## monoclinic CaLa2Se4 (space group P2/m)
r²SCAN+rVV10 shifted to the HSE06 gap results
index of refraction at 589 nm for light polarized 37° from the c-axis: 2.57
index of refraction along b at a wavelength of 589 nm: 2.67
principal refractive index at 589 nm (18° from a): 2.72

## InCrSbO6 (space group P42nm)
r²SCAN+U results
spin splitting between the valence band edges: 0.25 eV
onset of opposite-spin states above the bottom of the conduction band: 1.88 eV

## monoclinic Sc8CuAg2 (space group C2/m)
r²SCAN results
Bader partial charge averaged over Sc sites: 1.15 e
Bader partial charge averaged over Cu sites: -3.18 e
Bader partial charge averaged over Ag sites: -3.03 e

## orthorhombic Sr3Zn2In (space group Cmmm)
r²SCAN results
hyperbolic bandwidth: 0.00 eV
avg. Im ε_inter for λ from 800 to 2500 nm: 24

## orthorhombic NbPOCl8 (space group Pnma)
r²SCAN+rVV10 results
ΔE(VB1–VB2): 0.00 eV

## tetragonal K2BiUO6 (space group P4/m)
r²SCAN results
ΔE(VB1–VB2): 0.73 eV

## orthorhombic Sc3Zn4Ga4 (space group Immm)
r²SCAN results
wavelength of the dip in R(λ): 490 nm
dip reflectance: 51 %

## tetragonal Au4Sn2BiSb (space group I4/mmm), antimony-121 Mössbauer spectra
r²SCAN results
Sb isomer shift δ (vs. InSb): -1.93 mm/s

## monoclinic Pb2CdNpO6 (space group P2_1/c)
r²SCAN+U results
computed energy band gap: 2.40 eV

## trigonal CaLaIrO6 (space group P-31c)
r²SCAN results
bulk resistivity times mean free path along the axis where the product is largest: 63.8 ×10⁻¹⁶ Ω m²
degree of spin polarization of the current: 100 %

## triclinic Rb2AgEuF6 (space group P-1)
r²SCAN shifted to the HSE06 gap results
computed offset of the absorption onset above the band gap: 0.02 eV
E_onset (direct absorption, α = 10/μm): 2.85 eV
absorption coefficient at 589 nm from direct transitions: 0.00 per μm
ideal solar cell efficiency for a 0.5 μm thick absorber with direct absorption only: 7.7 %

## orthorhombic Na3(CO3)2 (space group Pnnm)
r²SCAN results
average volume of sodium atoms by Bader partitioning: 8.6 Å3
average volume of carbon atoms by Bader partitioning: 2.8 Å3
average volume of oxygen atoms by Bader partitioning: 17.1 Å3